Calculated properties

carbon-doped oxide (SiCOH) with two CH3 for every three Si (amorphous Si27C18O45H54 model), one NO molecule, most favorable site in one cell, center to nearest glass atom 2.6 Å before insertion, shortest contact after insertion 2.54 Å for O–H by r2SCAN on r2SCAN+rVV10 geometries (remark: not checked against measurements; the glass is a bond-switching model; the search can miss sites where the gas takes an electron or reacts) => insertion energy (from the gas phase, negative when bound) -0.06 eV
TiB2 (space group No. 191), oxygen trapped by the boron vacancy, O coordination: 1 B, incl. E_f(V_B) vs. elemental B, O source: O2 gas by RPBE on rescaled r2SCAN geometries (remark: not checked against measurements) => E_sol (no ZPE) 2.72 eV, zero-point-corrected dissolution energy (zero-point term from r²SCAN) 2.77 eV
K atom dissolved interstitially in amorphous W2N, relaxation started from the biggest holes in the network, averaged over sites by RPBE on r2SCAN geometries (remark: not checked against measurements; a learned potential made the glass) => E_sol vs. bulk K 1.72 eV
SiO2 (amorphous, Si:OH = 6:1, model formula Si36O75H6), one CO2 molecule, most favorable site in one cell, center to nearest glass atom 2.92 Å before insertion, shortest contact after insertion 2.23 Å for O–H by PBE0-D3(BJ) on r2SCAN+rVV10 geometries (remark: not checked against measurements; the glass is a bond-switching model) => insertion energy (from the gas phase, negative when bound) -0.53 eV
ScAl3 (space group No. 221), iodine trapped by the scandium vacancy, 3 Sc and 9 Al around I, one Al hop giving V_Al + Al_Sc, vacancy E_f included, relative to I in I2(g) and removed Sc in its elemental phase by r2SCAN (remark: not checked against measurements) => E_sol (no ZPE) 5.59 eV, zero-point-corrected energy of solution ΔE_sol 5.60 eV
Mo atom dissolved interstitially in amorphous HfSiO4, q = +2, midgap Fermi level, mean over the most stable site in each supercell by HSE06 on r2SCAN geometries (remark: not checked against measurements; a learned potential made the glass) => solution energy relative to an isolated Mo atom -4.02 eV
Al3Ti (space group No. 139), fluorine trapped by the aluminum vacancy, lowest-energy Al site, F coordinated by 2 Ti and 2 Al, vacancy formation energy included, F from HF releasing H2, Al referenced to the pure element by PBEsol on rescaled r2SCAN geometries (remark: not checked against measurements) => E_sol (no ZPE) 2.26 eV, zero-point-corrected dissolution energy (zero-point term from r²SCAN) 2.19 eV
densified vitreous SiO2, one Ne atom, at one cell's lowest site, centred 3.02 Å from the nearest atom of the undisturbed glass, closest contacts Ne to O 3.03 Å and Ne to O 3.05 Å by r2SCAN on r2SCAN+rVV10 geometries (remark: not checked against measurements; the glass is a bond-switching model) => insertion energy (from the gas phase, negative when bound) -0.08 eV
an extra Ta atom in amorphous Ta4N5, relaxed from the largest voids, mean over sites by r2SCAN (remark: not checked against measurements; a learned potential made the glass; the glass settled further at some sites) => E_sol vs. bulk Ta 0.16 eV
amorphous phase of Si2N2O, one He atom, most favorable site in one cell, center to nearest glass atom 2.48 Å before insertion, shortest contact after insertion 2.50 Å for He–O by rev-vdW-DF2 on r2SCAN+rVV10 geometries (remark: not checked against measurements; a learned potential made the glass) => insertion energy (from the gas phase, negative when bound) 0.11 eV
AlTiN2 (space group No. 141), interstitial O atom (O_i), most stable site, O takes a site of N and pushes that atom out, O next to 2 Al and 3 Ti and 1 N, host N displaced off the lattice sites, O taken from O2 gas by r2SCAN (remark: not checked against measurements) => E_sol (no ZPE) 0.53 eV, zero-point-corrected energy of solution ΔE_sol 0.57 eV
amorphous phase of Si4O5N2, one Kr atom, most favorable site in one cell, center to nearest glass atom 2.63 Å before insertion, shortest contact after insertion 2.85 Å for Kr–O by rev-vdW-DF2 on r2SCAN+rVV10 geometries (remark: not checked against measurements; a learned potential made the glass) => insertion energy (from the gas phase, negative when bound) 0.27 eV
RuSi (space group Pm-3m), interstitial S, most stable site, S next to 2 Si and 4 Ru, S taken from H2S with release of H2 by r2SCAN (remark: not checked against measurements; the small cell strains the interstitial, raising its energy) => E_sol (no ZPE) 6.92 eV, zero-point-corrected energy of solution ΔE_sol 6.86 eV
an extra Mo atom in amorphous Si4O5N2, charge +3, Fermi level at mid-gap, mean over cells' lowest sites by PBEsol on r2SCAN geometries (remark: not checked against measurements; a learned potential made the glass) => E_sol vs. bulk Mo 7.59 eV, solution energy relative to an isolated Mo atom 0.47 eV
interstitial Al impurity in hydrogenated silicon carbonitride dielectric (amorphous SiCN:H, [H] = 39 at.%), total cell charge 0, mean over cells of the lowest-energy site by r2SCAN (remark: not checked against measurements; the glass is a bond-switching model; charge or spin leaves the guest in some cells) => E_sol vs. bulk Al 0.73 eV, solution energy relative to an isolated Al atom -2.86 eV
K atom dissolved interstitially in amorphous Al3O3N, q = +1, midgap Fermi level, mean over the most stable site in each supercell by DD-PBE0 on r2SCAN geometries (remark: not checked against measurements; a learned potential made the glass; the glass settled further in some cells) => solution energy relative to an isolated K atom -1.02 eV
an extra K atom in amorphous Al2O3, charge +1, Fermi level at mid-gap, mean over cells' lowest sites by PBEsol on r2SCAN geometries (remark: not checked against measurements; a learned potential made the glass; the glass settled further in some cells) => E_sol vs. bulk K -1.21 eV, solution energy relative to an isolated K atom -2.13 eV
Rh atom dissolved interstitially in amorphous SiO2, q = +3, midgap Fermi level, mean over the most stable site in each supercell by HSE06 on r2SCAN geometries (remark: not checked against measurements; a learned potential made the glass) => solution energy relative to an isolated Rh atom 4.87 eV
amorphous phase of Al2O3, one Ne atom, most favorable site in one cell, center to nearest glass atom 2.49 Å before insertion, shortest contact after insertion 2.62 Å for Ne–Al by r2SCAN+rVV10 (remark: not checked against measurements; a learned potential made the glass) => insertion energy (from the gas phase, negative when bound) 0.07 eV, ZPE correction to the solution energy 0.03 eV
Ti2AlN (space group P63/mmc), W on Ti's site by RPBE on r2SCAN geometries (remark: not checked against measurements) => E_sol(W), μ_W = E_bulk(W), μ_Ti = E_bulk(Ti) 1.88 eV
Y atom dissolved interstitially in amorphous TaN, relaxation started from the biggest holes in the network, averaged over sites by RPBE on r2SCAN geometries (remark: not checked against measurements; a learned potential made the glass) => E_sol vs. bulk Y -0.74 eV
thallium interstitial in hydrogenated silicon nitride glass (SiN:H), 20 at.% hydrogen, total cell charge 0, mean over cells of the lowest-energy site by HSE06 on r2SCAN geometries (remark: not checked against measurements; the glass is a bond-switching model; the guest binds to a flaw of the glass in some cells) => solution energy relative to an isolated Tl atom 0.01 eV
Mo (space group Im-3m), O trapped at a vacancy, O next to 5 Mo, including the vacancy's formation, O taken from H2O with release of H2 by r2SCAN+rVV10 on rescaled r2SCAN geometries (remark: not checked against measurements) => E_sol (no ZPE) 2.61 eV, zero-point-corrected dissolution energy (zero-point term from r²SCAN) 2.38 eV
an extra Ru atom in amorphous La2Si2O7, charge -1, Fermi level at mid-gap, mean over cells' lowest sites by r2SCAN (remark: not checked against measurements; a learned potential made the glass) => E_sol vs. bulk Ru 4.58 eV, solution energy relative to an isolated Ru atom -1.69 eV